Computed values

Q: What does WC give for RhAsSe in P213 ((111) in-plane biaxial strain of +1.5%)?
A: The computed band gap is 0.67 eV.

Task: estimate the PET-OMat-S (machine-learned potential) result for Ca2SF2 in P-3m1 (+1.5% shear strain between [0001] and [1-100]).
Answer: lowest Γ-point phonon frequency excluding acoustic modes (imaginary reported as negative) 144.7 cm⁻¹

Q: What does hybrid DFT (HSE06) give for LaCoNiP2 in I-4m2?
A: The single-crystal elastic constant C13 is 76.61 GPa, the single-crystal elastic constant C33 is 120.5 GPa, the single-crystal elastic constant C44 is 69.33 GPa, the max. atomic spin moment m_s is 1.756 μ_B, the polycrystalline Poisson's ratio ν (Hill average) is 0.236 and the longitudinal wave speed c_L in a polycrystal is 5.446 km/s.

Task: estimate the CAM-B3LYP result for CdZn2O3 in P31m.
Answer: computed E_g (direct) 4.782 eV

Q: What does TASK give for TlScCl2F4 in C2/m?
A: The m_e* is 1.41 mₑ.

Q: What does HISS give for Sr7CaAs4 in R3m?
A: The lowest Γ-point phonon frequency excluding acoustic modes (imaginary reported as negative) is 52.20 cm⁻¹.

Task: estimate the DFT (r2SCAN) result for FeRh2In in P4/mmm (under 6 GPa pressure).
Answer: D(E) averaged from about 0.2 eV below to about 0.2 eV above E_F 0.571 states/eV per atom, mean Fermi velocity ⟨v_F⟩ 3.386 10⁵ m/s, spin polarization ratio near the Fermi energy -44.17 % and max. atomic spin moment m_s 3.451 μ_B

Q: What does TM give for Nb2VAu9 in P-3m1 (remark: doubtful: a missing or small moment may come from starting with too little spin, or none)?
A: The D(E) averaged from about 0.4 eV below to about 0.4 eV above E_F is 1.457 states/eV per atom, the spin polarization ratio near the Fermi energy is 9.79 % and the max. atomic spin moment m_s is 2.559 μ_B.

Task: estimate the hybrid DFT (HSE06) result for CuZnIn in F-43m (remark: without LO-TO splitting).
Answer: top zone-centre optical mode 175 cm⁻¹

Q: What does DFT-PBEsol give for Al2Si2O7 in C2/m?
A: The bulk modulus B is 200 GPa.

Q: What does HISS give for YRhIn2 in Cmcm?
A: The computed band gap is 0.00 eV.

Task: estimate the hybrid DFT (HSE06) result for Y6Zn3Al2Ga in Immm.
Answer: D(E) averaged from about 0.4 eV below to about 0.4 eV above E_F 0.465 states/eV per atom and mixing energy relative to Y2ZnAl and Y2ZnGa in the Fm-3m structure -1.243 meV/atom